First-principles data

According to RPA@r2SCAN, FeMg3O4 [Pm-3m, No. 221] has a ΔH_mix relative to FeO (Fm-3m) and MgO (Fm-3m) of 46.87 meV atom⁻¹.